When Cr on the Al site in corundum (aluminum oxide) (q = +1, S = 1, approximate C1 symmetry) is calculated with hybrid DFT (HSE06), the spin population summed over all Al atoms is 0.02 electrons, the spin population summed over all Cr atoms is 1.95 electrons and the spin population summed over all O atoms is 0.03 electrons.